Simulation summary

## AuIn4 [I4/mmm], neutral Au vacancy, 25-atom cell
DFT-r2SCAN results
mean outward displacement of first-shell atoms from the defect site: -0.047 Å
maximum host-atom displacement: 0.374 Å

## cuprite (Cu2O)
PBE0+D3(BJ) results
computed band gap: 2.85 eV
expt.: band gap 2.1 eV (direct)

## rutile MoO2 [P42/mnm], (001) surface, 7.9 Å film
SevenNet-0 (machine-learned potential) results
E_surf: 1.62 J/m²

## IrCoSi2 [No. 4]
DFT-PBE results
remark: doubtful
shear modulus (VRH average): 84.19 GPa
Hill-averaged Young's modulus: 225.9 GPa
Hill-averaged Poisson ratio: 0.341
longitudinal wave velocity of the polycrystalline aggregate: 5.811 km s⁻¹
polycrystalline shear wave velocity: 2.851 km s⁻¹
ΘD (elastic): 412.8 K

## Ge2Sb2Se2S3 [No. 8]
DFT-PBE results
ΔEf: -0.21 eV atom⁻¹

## Nb4ZnAg2Al6Si3 [No. 25]
DFT-PBEsol results
average distance between Ag and its 12 nearest neighbours: 2.804 Å

## Ba2N [R-3m], (11-20) surface, 9.8 Å film
DFT-PBE results
remark: doubtful: it includes the strain energy of another functional's geometry
E_surf: 0.26 J/m²

## B1 AlN, (001) slab, thickness t = 10.1 Å
DFT (LDA) results
remark: doubtful: it includes the strain energy of another functional's geometry
E_surf: 1.74 J/m²

## Hf4Co7Ge6 [No. 229]
DFT-PBEsol results
DOS near EF (about ±0.4 eV): 0.477 states/eV per atom

## MgLu2Ga [No. 225], (110) slab, thickness t = 10.0 Å
SCAN results
remark: doubtful: it includes the strain energy of another functional's geometry
E_surf: 1.07 J/m²

## HfTiO4 [No. 13], (001) slab, thickness t = 10.1 Å
DFT-HSE06 results
EA: 3.31 eV

## PdNi3 [No. 47]
MACE-MPA-0 (machine-learned potential) results
shear modulus (VRH average): 77.33 GPa
Hill-averaged Young's modulus: 204.1 GPa
Hill-averaged Poisson ratio: 0.320
longitudinal wave velocity of the polycrystalline aggregate: 5.497 km s⁻¹
polycrystalline shear wave velocity: 2.829 km s⁻¹
ΘD (elastic): 410.4 K